w-CoO(0001) with a bridging OH density of 5.7 × 10¹⁴ cm⁻² (Co native oxide model), reaction O-H* + Ru(tmm)(CO)3 → O-Ru(CO)3(tmm·H)* (Ru(tmm)(CO)3 = tricarbonyl(trimethylenemethane)ruthenium) at a full inhibitor layer of acetylacetone (enol) (bound by Hacac + OH* → C5H7O2* + H2O; 2.8 per nm²), less one molecule per cell,, 1.40 nm² periodic slab model | optB88-vdW//r2SCAN+rVV10 (remark: not checked against measurements; from a constrained structure, not a true saddle; the true top may be higher; this method nearly closes the oxide's gap) | apparent barrier (transition state vs. separated reactants) 0.87 eV | activation barrier relative to the adsorbed state 1.66 eV | transition-state energy difference between the inhibited and uninhibited surfaces (inhibited − uninhibited, each at its best site) 0.71 eV
HCOOH adsorbed on bare monoclinic HfO2(-111), coverage 0.76 per nm², reacted: split into CHO2 (on Hf) and H (on O), 1 O-H bond opened | r2SCAN+rVV10 (remark: other products may be lower) | reactive adsorption energy from the gas (negative if exothermic) -2.93 eV
amorphous hydrogenated silicon with 10 at.% hydrogen content (simulated as H₁₂Si₁₀₈), one Ne atom, lowest-energy site in one cell, centered 2.47 Å from the nearest atom of the pristine glass, shortest contact Ne–H 2.41 Å | r2SCAN+rVV10 (remark: not checked against measurements; a learned potential made the glass; bonds of the glass change) | energy of solution from the gas phase (negative if energetically favourable) 0.15 eV | vibrational zero-point contribution to the solution energy E_sol 0.01 eV
CHNH(a) → CH(a) + NH(a) at the Si-terminated Mo₃Si(110) surface | rev-vdW-DF2 | d(C–N) at the transition state for the bond being cleaved 1.99 Å | abs(ν_imag) at the TS, rigid slab 513 cm⁻¹ | q_Bader(ads) at the TS -1.89 e | zero-point energy correction to the forward activation energy -0.09 eV